{"formula": "Cs2V2Br5Cl", "sg": "Amm2", "xc": "r2SCAN+rVV10", "remark": "not the ground state", "volume [Å³/atom]": 30.6}
{"formula": "Au₂MgGeO₄", "sg": "I-4, no. 82", "xc": "r2SCAN", "volume [Å³/atom]": 13.9}
{"formula": "ZnBeS₂", "sg": "P-4m2, no. 115", "xc": "r2SCAN", "energy relative to the I-42d structure [meV/atom]": 19.38}
{"formula": "GaBP2", "sg": "P3m1", "case": "+3% biaxial strain in the (0001) plane", "xc": "HSE06", "lowest optical phonon at the zone centre (negative if imaginary) [cm⁻¹]": 74.80}
{"formula": "HgMgNa₂F₆", "sg": "R3, no. 146", "xc": "AK13", "mean electron effective mass [m_e]": 1.33}
{"formula": "HfZnN₂", "sg": "I-42d, no. 122", "case": "biaxial ε_∥ = +0.8%, (001) plane", "xc": "r2SCAN+D3(BJ)", "remark": "without LO-TO splitting", "highest zone-center phonon frequency [cm-1]": 754}
{"formula": "Au₄MnTi", "sg": "C2/m, no. 12", "xc": "SevenNet-l3i5 (machine-learned potential)", "bulk modulus [GPa]": 115}
{"formula": "CrV₃Se₈", "sg": "P-3m1, no. 164", "xc": "r2SCAN+rVV10", "remark": "doubtful: two programs disagree under rVV10", "net magnetic moment [μB/atom]": 0.46}